First-principles data

* Na2AgMnF8 [Cmmm]: r2SCAN+U Mn–F nearest-neighbor distance 1.80 Å, Ag–F nearest-neighbor distance 2.00 Å, Na–F nearest-neighbor distance 2.22 Å
* Ta₅Ga₃ [I4/mcm, No. 140]: DFT-r2SCAN NN Ga–Ga separation 2.53 Å, Ta–Ga nearest-neighbor distance 2.62 Å
* LaAg2ZnF8 [P-1]: DFT-r2SCAN Zn–F nearest-neighbor distance 1.95 Å, Ag–F nearest-neighbor distance 2.18 Å, La–F nearest-neighbor distance 2.38 Å
* TiTaNi [Fmmm, No. 69]: DFT-r2SCAN NN Ni–Ni separation 2.43 Å, Ti–Ni nearest-neighbor distance 2.56 Å, Ta–Ni nearest-neighbor distance 2.63 Å
* CoZn₆ [Cmmm, No. 65]: DFT-r2SCAN Co–Zn nearest-neighbor distance 2.52 Å, NN Zn–Zn separation 2.53 Å
* CsCuMn₂I₈ [P3̄, No. 147]: r2SCAN+U+rVV10 Mn–I nearest-neighbor distance 2.66 Å, Cu–I nearest-neighbor distance 2.76 Å, Cs–I nearest-neighbor distance 4.03 Å
* C₂₆H₃₄Cl₄NOPPd [P1, No. 1]: r2SCAN+rVV10 H–C nearest-neighbor distance 1.08 Å, N–C nearest-neighbor distance 1.29 Å, C–O nearest-neighbor distance 1.33 Å, NN C–C separation 1.39 Å, C–P nearest-neighbor distance 1.66 Å, C–Cl nearest-neighbor distance 1.77 Å
* Lu2CdSe4 [Fd-3m]: r2SCAN+rVV10 Cd–Se nearest-neighbor distance 2.64 Å, Lu–Se nearest-neighbor distance 2.79 Å
* M'-type EuTaO₄: DFT-r2SCAN Ta–O nearest-neighbor distance 1.87 Å, Eu–O nearest-neighbor distance 2.34 Å
* ZrPd₄Al₃ [R3̄m, No. 166]: DFT-r2SCAN Pd–Al nearest-neighbor distance 2.48 Å, Zr–Pd nearest-neighbor distance 2.86 Å
* Cu₃RhF₉ [Cc, No. 9]: r2SCAN+U Cu–F nearest-neighbor distance 1.82 Å, Rh–F nearest-neighbor distance 1.95 Å
* CdTiSiO₅ [C2/c, No. 15]: DFT-r2SCAN Si–O nearest-neighbor distance 1.63 Å, Ti–O nearest-neighbor distance 1.88 Å, Cd–O nearest-neighbor distance 2.20 Å
* LaEuPt₂ [Amm2, No. 38]: DFT-r2SCAN NN Pt–Pt separation 2.94 Å, Eu–Pt nearest-neighbor distance 3.05 Å, La–Pt nearest-neighbor distance 3.05 Å
* Ca₂NiSbO₆ [P2₁/m, No. 11]: r2SCAN+U Sb–O nearest-neighbor distance 1.95 Å, Ni–O nearest-neighbor distance 1.97 Å, Ca–O nearest-neighbor distance 2.30 Å
* Ca₂RuSn₃ [P6₃/mmc, No. 194]: DFT-r2SCAN Ru–Sn nearest-neighbor distance 2.81 Å, Ca–Sn nearest-neighbor distance 3.21 Å
* Ca3Fe3N5 [P-1]: DFT-r2SCAN Fe–N nearest-neighbor distance 1.86 Å, Ca–N nearest-neighbor distance 2.33 Å
* CdMnIn₄S₈ [P4̄, No. 81]: r2SCAN+rVV10 Mn–S nearest-neighbor distance 2.42 Å, In–S nearest-neighbor distance 2.47 Å, Cd–S nearest-neighbor distance 2.53 Å
* CuMoO4 [P21/c]: DFT-r2SCAN Mo–O nearest-neighbor distance 1.71 Å, Cu–O nearest-neighbor distance 1.88 Å
* TiPt₉Al₂ [P4/mmm, No. 123]: DFT-r2SCAN Pt–Al nearest-neighbor distance 2.72 Å, NN Pt–Pt separation 2.75 Å, Ti–Pt nearest-neighbor distance 2.75 Å
* NaSnSb [P6₃mc, No. 186]: r2SCAN+rVV10 Sn–Sb nearest-neighbor distance 2.88 Å, Na–Sb nearest-neighbor distance 3.27 Å
* Zr₄IrAu [F4̄3m, No. 216]: DFT-r2SCAN Zr–Ir nearest-neighbor distance 2.67 Å, Zr–Au nearest-neighbor distance 2.88 Å
* Sr3VSi2O8 [P-3m1]: r2SCAN+U Si–O nearest-neighbor distance 1.59 Å, V–O nearest-neighbor distance 2.12 Å, Sr–O nearest-neighbor distance 2.31 Å
* K₂PrErS₄ [P2/m, No. 10]: r2SCAN+rVV10 Er–S nearest-neighbor distance 2.74 Å, Pr–S nearest-neighbor distance 2.85 Å, K–S nearest-neighbor distance 3.14 Å
* Ag₅InSn [P4/mmm, No. 123]: DFT-r2SCAN Ag–Sn nearest-neighbor distance 2.82 Å, NN Ag–Ag separation 2.92 Å, Ag–In nearest-neighbor distance 2.92 Å
* Li₆NI₂F [Pmmn, No. 59]: DFT-r2SCAN Li–N nearest-neighbor distance 1.89 Å, Li–F nearest-neighbor distance 1.94 Å, Li–I nearest-neighbor distance 2.82 Å
* TaVRh2 [P4/mmm]: DFT-r2SCAN Ta–Rh nearest-neighbor distance 2.72 Å, V–Rh nearest-neighbor distance 2.72 Å
* VOF [P2₁/c, No. 14]: r2SCAN+U V–O nearest-neighbor distance 2.01 Å, V–F nearest-neighbor distance 2.08 Å
* CuAu5Zn4 [P4/mmm]: DFT-r2SCAN Au–Zn nearest-neighbor distance 2.69 Å, Cu–Au nearest-neighbor distance 2.69 Å
* C₇H₂F₅NO [P2₁/c, No. 14]: r2SCAN+rVV10 H–N nearest-neighbor distance 1.02 Å, C–O nearest-neighbor distance 1.24 Å, C–F nearest-neighbor distance 1.32 Å, NN C–C separation 1.38 Å
* Ba₆PdAg₂ [P2₁/c, No. 14]: DFT-r2SCAN Ba–Pd nearest-neighbor distance 3.11 Å, Ba–Ag nearest-neighbor distance 3.43 Å
* Tl₂AgCuBr₅ [Cmc2₁, No. 36]: r2SCAN+U+rVV10 Cu–Br nearest-neighbor distance 2.41 Å, Ag–Br nearest-neighbor distance 2.75 Å, Tl–Br nearest-neighbor distance 3.17 Å
* UMn5P3 [Pnma]: DFT-r2SCAN Mn–P nearest-neighbor distance 2.32 Å, U–P nearest-neighbor distance 2.84 Å